Calculated properties

With r²SCAN, we obtain for an unsupported nanowire of diameter 0.42 nm with its axis along [001], made of ZrSi₂ (space group Cmcm, #63) (3 atoms per unit cell, composition ZrSi₂) a share of the bulk's bonds lost in the ideal cut (bonds of up to 3.27 Å) of 62 % and a share of undercoordinated atoms in the ideal cut of 100 %. With r²SCAN on HSE06 geometries, we obtain for a nickel-on-boron substitution in zincblende BN (charge -1, spin 1, about Cs symmetry, nucleus: B with 4 N at 1.51 to 1.59 Å, 2.58 Å from the atom with the most spin, mean of 2 alike) a quadrupole coupling eQVzz/h of ¹¹B of -0.57 MHz and a net spin on the atom (in its Voronoi cell) of 0.004 electrons.